## triclinic Be4Si4SbNAs6 in P1
evGW@r2SCAN results
calculated E_gap: 0.6 eV

## monoclinic intermetallic Ag7Cu2(100) surface in C2/m, 13.0 Å thick film
r2SCAN results
calculated E_gap: 0.0 eV

## monoclinic intermetallic TiMo8 in C2/m
PBEsol results
calculated E_gap: 0.0 eV

## tetragonal intermetallic Sr3CaAg8Al8 in I4mm
HISS results
calculated E_gap: 0.0 eV